First-principles data

We ran DFT (r2SCAN) on an O atom (of a hydroxyl; neighbours Ga at 1.93 Å (which has 4 O), Zn at 2.00 Å (4 O), Ga at 2.29 Å (5 O); H at 0.968 Å; 0.97 Å from the defect) at interstitial H (charge +1; as a hydroxyl; nearest metals Ga at 2.5 Å, Zn at 2.5 Å, Ga at 2.7 Å, Ga at 3.4 Å and In at 3.4 Å) in InGaZnO4 (amorphous, quench rate = 270 K/ps) (remark: not checked against measurements; a learned potential made the glass; without the cell's charged background, about 0.2 eV higher per unit of positive charge; with the core hole its sign may differ) and found that its initial-state oxygen 1s core-electron binding energy minus its mean value in the film without defects is 1.40 eV and its O 1s binding energy shift in the initial-state approximation, relative to the same atom without the defect is 1.99 eV.
We ran transition-state theory on optB88-vdW//r2SCAN+rVV10 on the reaction Hf(MeCp)2Me2 → Hf(MeCp)2Me* + Me* (Hf(MeCp)2Me2 = dimethylbis(methylcyclopentadienyl)hafnium) on amorphous Al2O3 with 7.2 OH per nm² (2.22 nm² cell, gas at 10 Pa) (remark: r2SCAN+rVV10 missed its lab check on sticking probabilities; a lower path may exist; includes a surface proton's move; one patch of a glass that a learned potential made; the slab has a lower form; with estimated vibrations) and found that its decadic logarithm of the rate coefficient in s⁻¹ for reaction out of the adsorbed state at 250 °C is 1.0.
When the bond scission of adsorbed CH3CHCHC that gives CH2CHCHC* and H* on ruthenium (10-11) is calculated with harmonic transition-state theory on r2SCAN+rVV10//rev-vdW-DF2 (remark: the same calculation in rev-vdW-DF2 missed its lab check on barriers), the log10 of the forward rate constant in s⁻¹ at 200 °C is 10.7, the log10 of the forward rate constant in s⁻¹ at 300 °C is 11.0, the log10 of the forward rate constant in s⁻¹ at 400 °C is 11.2 and the log10 of the reverse rate constant in s⁻¹ at 300 °C, per site at unit coverages is 4.1.
When the gas-phase ion-pair formation e⁻ + GeMeF → GeMe⁺ + F⁻ + e⁻ is calculated with CCSD(T)//ωB97X-D3(BJ) (remark: not checked against measurements), the 0 K thermochemical threshold energy is 9.13 eV.
When an antiparallel bilayer of HfSe2 sliding from AbC AcB to AbC BaC stacking (at +2% biaxial strain, sites lettered from the bottom, anions in capitals) is calculated with rev-vdW-DF2 (remark: not checked against measurements; sensitive to the choice of valence shells), the shear domain-wall energy per unit length in the FK model is 0.630 eV/nm, the Frenkel-Kontorova tensile soliton energy is 0.963 eV/nm and the width of a tensile stacking boundary according to the Frenkel-Kontorova model is 6.67 nm.
We ran transition-state theory on r2SCAN+rVV10 on p-toluidine adsorbed on a-SiO2 with a surface OH coverage of 4.1 per nm² (1.45 nm² supercell) (remark: not checked against measurements; one patch of a glass that a learned potential made; the slab has a lower form) and found that its molecular desorption activation energy from the local Arrhenius slope at 250 °C is 1.04 eV, its log10 of the frequency factor for molecular desorption in s⁻¹ at 250 °C is 18.6, its lg(k_des/s⁻¹), molecular desorption, T = 150 °C is 6.1, its lg(k_des/s⁻¹), molecular desorption, T = 250 °C is 8.5, its lg(k_des/s⁻¹), molecular desorption, T = 350 °C is 10.1 and its lg(k_des/s⁻¹), molecular desorption, T = 450 °C is 11.3.
When surface-bound Ta(CH3C(CH2)CH3)F4 on Al3Ta(110) with aluminum termination is calculated with r2SCAN+rVV10//rev-vdW-DF2 (remark: the same calculation in rev-vdW-DF2 missed its lab check), the formation energy (reference phases: Ta(s), CH4(g), HF(g), H2(g)) is -3.59 eV.
We ran transition-state theory on optB88-vdW//r2SCAN+rVV10 on the reaction O-H* + MoCl5 → O-MoCl4* + HCl at a full inhibitor layer of butanethiol (bound by BuSH + OH* → C4H9S* + H2O; 4.1 per nm²), less one molecule per cell, on model native oxide of Mo: a-MoO3, 4.1 OH nm⁻² (1.46 nm² supercell, gas pressure 10 Pa) (remark: not checked against measurements; from a constrained structure, not a true saddle; one patch of a glass that a learned potential made; the products lie above the transition state; with estimated vibrations) and found that its Arrhenius activation energy E_a with the adsorbed state as initial state, T = 400 °C is 0.47 eV, its decadic logarithm of the rate coefficient in s⁻¹ for reaction out of the adsorbed state at 400 °C is 10.1 and its log10 of the fraction of impinging molecules that react at 400 °C is -0.3.
When palladium silicide (P-62m) is calculated with r2SCAN+SOC + Boltzmann transport (remark: the same calculation in r2SCAN missed its lab check; the phonons aren't converged), the EMFP at 295 K, ∥ a (ρλ product / phonon-limited resistivity) is 8.76 nm, the phonon-limited electron mean free path at 295 K along the c axis, calculated as ρλ divided by the phonon-limited resistivity is 7.72 nm, the a-axis electron mean free path at 295 K (current-weighted average) is 9.21 nm and the current-weighted electron mean free path along the c axis at 295 K is 8.42 nm.
When an O atom (bonded to 2 In and 1 Ga; 2.40 Å from the defect) at interstitial H (charge +1; as a hydroxyl; nearest metals Zn at 2.5 Å, In at 2.7 Å, In at 2.8 Å, In at 3.2 Å and In at 3.2 Å) in non-crystalline In–Ga–Zn oxide with [In]:[Ga]:[Zn] = 2:1:1 is calculated with DFT (r2SCAN) (remark: not checked against measurements; a learned potential made the glass; without the cell's charged background, about 0.2 eV higher per unit of positive charge; with the core hole its sign may differ), the initial-state oxygen 1s core-electron binding energy minus its mean value in the film without defects is -0.16 eV and the O 1s binding energy shift in the initial-state approximation, relative to the same atom without the defect is 0.03 eV.
We ran rev-vdW-DF2 on a 5-layer stack of WSe2 in AbA BcB CaC BcB AbA stacking (registry given bottom first, anions in caps) (remark: not checked against measurements) and found that its vdW gap d_vdW between layers 1 and 2 from the bottom (atomic plane to atomic plane) is 3.184 angstrom, its vdW gap d_vdW between layers 2 and 3 from the bottom (atomic plane to atomic plane) is 3.184 angstrom, its vdW gap d_vdW between layers 3 and 4 from the bottom (atomic plane to atomic plane) is 3.184 angstrom and its vdW gap d_vdW between layers 4 and 5 from the bottom (atomic plane to atomic plane) is 3.184 angstrom.
When an O atom (bonded to 2 In and 1 Ga; 4.00 Å from the defect) at an O vacancy holding one H (charge +1; as H on metal; the missing O was bonded to 1 In and 2 Zn; nearest metals Zn at 1.8 Å, In at 2.0 Å, Zn at 2.8 Å, Zn at 2.9 Å and Zn at 3.0 Å) in non-crystalline In–Ga–Zn oxide with [In]:[Ga]:[Zn] = 1:1:2 is calculated with DFT (r2SCAN) (remark: not checked against measurements; a learned potential made the glass; without the cell's charged background, about 0.2 eV higher per unit of positive charge; with the core hole its sign may differ), the initial-state oxygen 1s core-electron binding energy minus its mean value in the film without defects is -0.26 eV and the O 1s binding energy shift in the initial-state approximation, relative to the same atom without the defect is -0.13 eV.
We ran r2SCAN+rVV10//rev-vdW-DF2 on the reaction CoCp2* → Co(cyclo[CCHCHCHCH])(Cp)* + H* on Al/Co-terminated CoAl(110) (remark: the same calculation in rev-vdW-DF2 missed its lab check; the program warned about an electronic state; the slab's lower magnetic state isn't used) and found that its activation energy from the adsorbed reactant is 0.14 eV.
When the H interstitial (H(i)) in ordered Hf0.5Zr0.5O2 (Pc) (ordered alloy, lowest-energy configuration along the migration path) is calculated with hybrid DFT (HSE06) (remark: a rival form or path lies close; not checked against measurements), the relaxation volume for q = -1, E_F at the VBM is 2.8 Å³ and the relaxation volume at charge -1, Fermi level at the bottom of the conduction band is 1.1 Å³.
We ran DFT (r2SCAN) on Mn migration by the vacancy mechanism in HfN (Fm-3m) (on N's site, paired with a vacancy of N) (remark: this method missed its lab check) and found that its extrinsic diffusion activation energy (fixed vacancy concentration) is 2.37 eV.
We ran ωB97M-V/SMD//B3LYP-D4 on the aqueous cleavage of the Ti-N bond of Ti(OH)3-NHTi(OH)3 (a cluster model of the oxidised surface of a nitride of Ti) by HF2⁻ with NH4⁺ (3 further explicit waters, etchant at 1 mol/L, its parts already together, a path on which the metal first binds the new group) (remark: this method missed its lab check; includes the metal's uptake of water; the metal may hold too few waters; forms with a further bridge, which can be much lower, were left out) and found that its complexation free energy at 25 °C (reactant complex minus separated reactants) is -5.1 kJ/mol, its Gibbs free energy difference ΔG at 25 °C of transition state 1 (Ti-F formation accompanied by H transfer) with respect to the sum of the isolated reactants is 3.7 kJ/mol, its free energy of intermediate 1 (bond not yet cleaved, new ligand other than water bound to the metal) at 25 °C with respect to the separated reactants is -58.4 kJ/mol, its Gibbs free energy of TS2 (Ti–F bond formation) relative to the separated reactants at 25 °C is -30.1 kJ/mol, its ΔG(separated reactants → Int2) at 25 °C, with the bond still intact and a new ligand other than water on the metal is -79.3 kJ/mol and its TS3 free energy vs. free reactants (Ti-N bond rupture, 25 °C) is -50.9 kJ/mol.
When an O atom (neighbours Ga at 1.86 Å (which has 4 O), Zn at 2.07 Å (4 O), Zn at 2.09 Å (4 O), In at 2.19 Å (5 O); 2.15 Å from the defect) at an O vacancy (charge 0; the missing O was bonded to 1 In, 1 Ga and 1 Zn; nearest metals In at 1.9 Å, Zn at 2.0 Å, Ga at 2.0 Å, Zn at 3.2 Å and Zn at 3.3 Å) in non-crystalline In–Ga–Zn oxide with [In]:[Ga]:[Zn] = 1:1:4 is calculated with HSE06 ΔSCF on r2SCAN geometries (remark: not checked against measurements; a learned potential made the glass; it may ionize in a larger cell), the oxygen 1s core-level binding energy minus its mean value in the film without defects is 0.45 eV.
We ran ωB97M-V//ωB97X-D3(BJ) on gaseous SnH2Cl⁻ (anion of: chlorodihydridotin) and found that its spin multiplicity of the ground state is 1.
We ran ωB97M-V//r2SCAN+rVV10 on the reaction Sn(CH3)3* + F* + Al(CH3)3(g) → Sn(CH3)4* + AlF(CH3)2(g) at a top Sn atom (originally bonded to 6 F) on SnF4(001) surface (1.65 nm² surface cell) (remark: not checked against measurements; a state is an ion pair, not a neutral adsorbed molecule; a state may be metastable) and found that its reaction energy for uptake of the ligand is -0.85 eV.
When an O atom (bonded to 1 In and 3 Zn; 3.78 Å from the defect) at an O vacancy (charge 0; the missing O was bonded to 2 In and 1 Zn; nearest metals In at 1.7 Å, Zn at 1.8 Å, In at 1.9 Å, In at 3.3 Å and Zn at 3.3 Å) in non-crystalline In–Ga–Zn oxide with [In]:[Ga]:[Zn] = 3:1:1 is calculated with HSE06 on r2SCAN geometries (remark: such values missed their lab check; a learned potential made the glass; it may ionize in a larger cell; includes a lasting rearrangement of the glass; the sign means little, as η is near 1), the nuclear quadrupole coupling constant C_Q of ¹⁷O is 2.61 MHz.
When gaseous MoCp2Cl2 is calculated with PBE0-D3(BJ), the magnitude of the electric dipole moment, μ is 6.78 D, the E_HOMO is -5.55 eV, the calculated frontier orbital energy gap is 4.04 eV, the ZPVE is 457.2 kJ/mol and the standard entropy S° at 298 K is 448 J/(mol K).
We ran RPBE//rev-vdW-DF2 on Ir(PF3)2 on the mixed aluminum/iridium-terminated IrAl (110) surface (remark: the same calculation in rev-vdW-DF2 missed its lab check) and found that its formation energy (reference phases: Ir(s), HF(g), PH3(g), H2(g)) is -3.56 eV.
We ran harmonic transition-state theory on optB88-vdW//rev-vdW-DF2 on the reaction tmeda* → CH3N(CH3)CH2CHN(CH3)CH3* + H* on Ni-terminated δ-Ni2Si(100) (axes b < a < c) (tmeda: tetramethylethylenediamine) (remark: the same calculation in rev-vdW-DF2 missed its lab check on barriers) and found that its log10 of the forward rate constant in s⁻¹ at 200 °C is 1.1, its log10 of the forward rate constant in s⁻¹ at 300 °C is 3.3, its log10 of the forward rate constant in s⁻¹ at 400 °C is 4.9, its log10 of the reverse rate constant in s⁻¹ at 300 °C, per site at unit coverages is 5.9 and its common logarithm of the reaction probability per molecule striking the surface from the gas at 300 °C is 0.0.
When Ni(C2H5)Cl adsorbed on Ni(111) is calculated with r2SCAN+rVV10//rev-vdW-DF2 (remark: the same calculation in rev-vdW-DF2 missed its lab check), the formation energy (reference phases: Ni(s), CH4(g), HCl(g), H2(g)) is 0.38 eV.